Computed values

Crystal  Functional  Result
Se_Ge defect at film site 10 of the a-Ti₀.₅₀(Si,Ge)0.50/Si₀.₅Ge₀.₅ contact (coordinated by 6 Ti and 1 Ge, wide sample 3)  r2SCAN (VASP, relaxed)  E_seg (bulk → site) -2.70 eV; electron barrier height shift 0.0109 eV; volume change on adding the dopant -0.0444 Å3
P for Si in plane 1 (site 3, with 2 Ni and 2 Si as neighbours) at a contact of amorphous Ni0.50Si0.50 on Si, sample 2  DFT-r2SCAN  volume change on adding the dopant 0.403 Å3; residual energy E_res after removing the dopant 0.0013 eV; residual volume change after dopant removal (absolute value) 0.033 Å3
Pb jump along the O-Si⁴⁺-O unit at site 35, with Si-O-Si angles of 150° and 153°, in model A of the Si(110)/SiO₂ interface strained by -0.1%  r2SCAN (VASP, relaxed, arrangements: 3)  ΔE_f referenced to the same atom in the Si crystal 1.97 eV; energy change ΔE of the diffusion jump 0.652 eV
substitutional S on Si site 2 (2 Ti, 2 Ge and 1 Si neighbors) in plane 1 of the amorphous Ti₀.₅₀(Si,Ge)0.50/Si₀.₅Ge₀.₅ interface (sample 16)  PET-MAD (a learned potential, unrelaxed)  E_seg (bulk → site) -1.50 eV
a (10-14) grain boundary in Ru  r2SCAN (our DFT code, on a learned potential's structure)  specific resistance 0.597 fΩ m²
O/Al(111) (ε = -4.8%)  PET-MAD (a learned potential)  energy of adsorption of oxygen at 1/4 ML surface coverage -5.34 eV; incremental adsorption energy of O from 1/4 to 1/2 ML coverage -5.33 eV; differential O chemisorption energy (1/2 → 1 ML) -5.52 eV; perpendicular O vibrational frequency at 1/4 ML 446 cm^-1
O2 on Os(0001) at +2% strain, with oxygen at 3/4 ML  PET-MAD (a learned potential)  ΔE‡(O₂ dissociation) 0.00 eV; reaction energy for dissociative O₂ adsorption -5.02 eV
B hopping along Si²⁺-N(for O)-Si⁴⁺ at a Si(001)/SiO2 interface, model B (across 28: Si-O-Si 158°)  PET-MAD (a learned potential)  energy change ΔE of the diffusion jump 0.085 eV; energy barrier for the hop 1.57 eV
B diffusion hop along (CH₂)_O–Si⁴⁺–(CH₂)_O in Si(110)/SiO₂ interface model A at a strain of -1.2% (around site 42, ∠Si–O–Si = 164° and 121°)  PET-MAD (a learned potential)  energy change ΔE of the diffusion jump 1.57 eV; energy barrier for the hop 1.91 eV
the insertion of SiF2 into H3C-SnH3  MP2 (PySCF)  energy of the insertion transition state relative to the free reactants 107.52 kJ/mol; ΔE_r -179.38 kJ/mol; singlet–triplet splitting of the attacking species 289.51 kJ/mol
O hopping along C(for Si²⁺)-Ge(for Si³⁺)-O at a Si(001)/SiO2 interface, model B (entry 16: Si-Si 2.32 Å, Si-O-Si 138°) at -4.0% strain with charge +1  DFT-HSE06  formation energy (references: atom in bulk crystalline Si, host with the same charge) -0.0984 eV; energy change ΔE of the diffusion jump 5.05 eV
Σ5(310) iridium grain boundary with co-segregated interstitial silicon (site 1) and interstitial hydrogen (site 2)  PET-MAD (a learned potential)  E_seg per defect -0.933 eV; volume expansion per unit boundary area 0.856 Å
a Σ27(115) grain boundary in Rh with H in hole 2 and P for its tight atom  r2SCAN (our DFT code, on a learned potential's structure, mesh ang: 32)  E_seg per defect -0.392 eV
O₂ on the clean (111) surface of rhodium  BEEF-vdW (Quantum ESPRESSO, free layers: 2, layers: 4)  ΔE‡(O₂ dissociation) 0.00 eV; reaction energy for dissociative O₂ adsorption -3.68 eV; initial work function before O₂ adsorbs 5.37 eV
Sb_Si at the a-Pt₀.₅₀Si₀.₅₀/Si contact (plane 4, site 1, 4 Si neighbours, sample 1)  r2SCAN (VASP, relaxed)  E_seg (bulk → site) -0.591 eV; electron barrier height shift -1.09 eV; volume change on adding the dopant 7.93 Å3
Σ11(113) boundary of cobalt with N solute in interstice 1  r2SCAN (our DFT code)  specific resistance 0.9896 fΩ m²
a Σ3 twist (110) grain boundary in Cu, second form, with its tight atom taken out  PET-MAD (a learned potential)  E_seg per defect -0.566 eV; specific grain-boundary energy 1.16 J/m2; volume expansion per unit boundary area 0.309 Å
oxygen adlayer formed by exposing V(110) to 1 langmuirs of O₂ at 250 K  PET-MAD (a learned potential)  E_ad of the most recently adsorbed O atoms -6.11 eV; E_ads,avg(O) -6.22 eV
oxygen adlayer formed by exposing Zr(0001) to 1 langmuirs of O₂ at 400 K  the mean of r2SCAN and BEEF-vdW  E_ad of the most recently adsorbed O atoms -6.04 eV; E_ads,avg(O) -6.04 eV
Σ11(113) boundary of rhodium with H solute in interstice 1  LDA (SIESTA, on a learned potential's structure, single-ζ)  specific resistance 0.2387 fΩ m²
F-doped W Σ3(111) GB (substitution at the open site)  PET-MAD (a learned potential)  E_seg per defect -2.99 eV; specific grain-boundary energy -0.384 J/m2; volume expansion per unit boundary area 0.640 Å
In_Si defect coordinated to 3 Ge and 1 Si at site 2 in plane 3 of Si₀.₅Ge₀.₅/a-Ni₀.₅₀(Si,Ge)0.50 junction sample 4  r2SCAN (VASP, relaxed, spin orbit: False)  E_seg (bulk → site) -0.332 eV; electron barrier height shift 0.228 eV; volume change on adding the dopant 4.83 Å3
Σ11(113) grain boundary in Rh with substitutional S at the loose site  r2SCAN (our DFT code, relaxing)  E_seg per defect -0.998 eV; specific grain-boundary energy -0.844 J/m2; volume expansion per unit boundary area 1.21 Å; specific resistance 0.5623 fΩ m²
Mo Σ3(111) with S_i at GB site 1 and S_Mo at the tight GB site  PET-MAD (a learned potential)  E_seg per defect -1.31 eV; volume expansion per unit boundary area 1.37 Å
Σ19(331) CSL boundary in Rh with N solute in interstitial void 1  PET-MAD (a learned potential)  E_seg per defect -0.715 eV; specific grain-boundary energy 0.483 J/m2; volume expansion per unit boundary area 0.575 Å
C substituting for Ge on the film side of the interface between Si₀.₅Ge₀.₅ and amorphous Ti₀.₅₀(Si,Ge)0.50 (sample 17, site 1, coordinated by 3 Ge and 1 Si)  a tunnelling model on HSE06 + SOC  log10 of the specific contact resistance in Ω cm² -8.99
wide sample 3 of the a-Ti₀.₅₀(Si,Ge)0.50/Si₀.₅Ge₀.₅ contact stack with one Si atom of the amorphous film (site 11, adjacent to 7 Ti and 3 Si) replaced by Al  HSE06 + SOC  E_seg (bulk → site) -1.20 eV; electron barrier height shift 0.0284 eV
O₂ on O-precovered Pd(111) (θ_O = 3/8 ML, O adjacent to the pair)  the mean of r2SCAN and BEEF-vdW  ΔE‡(O₂ dissociation) 1.2 eV; reaction energy for dissociative O₂ adsorption 0.104 eV; initial work function before O₂ adsorbs 6.20 eV
Σ5(310) copper grain boundary with co-segregated interstitial sulfur (site 1) and interstitial oxygen (site 3)  PET-MAD (a learned potential)  E_seg per defect -1.11 eV; specific grain-boundary energy -0.81 J/m2; volume expansion per unit boundary area 1.37 Å
oxidative addition of the H₃Si–SiH₃ bond to AlCl  CCSD(T) at the basis limit  energy of the insertion transition state relative to the free reactants 134.00 kJ/mol; ΔE_r -65.06 kJ/mol; singlet–triplet splitting of the attacking species 290.86 kJ/mol
Se-doped a-Ti₀.₅₀Si₀.₅₀/Si contact (sample 24, dopant on Si site 10 in the film, coordination 5 Ti + 4 Si)  DFT-r2SCAN  volume change on adding the dopant 4.73 Å3; residual energy E_res after removing the dopant 0.00048 eV; residual volume change after dopant removal (absolute value) 0.079 Å3
O₂ on Ag(111) in the presence of 1/4 ML of O adatoms  PET-MAD (a learned potential)  ΔE‡(O₂ dissociation) 0.75 eV; reaction energy for dissociative O₂ adsorption 0.0172 eV